DFT results

Calculations on the etch step (*Ge)GeI3 → *GeI + GeI2(g) (GeI2 leaving; once the site has reacted with 2 HI) on H-terminated Ge(111) with one H per top-layer Ge atom (simulation cell with a 1.25 nm² cross-section parallel to the surface) with r²SCAN+rVV10 yield a length of the new Ge-I bond in the product of 2.67 Å.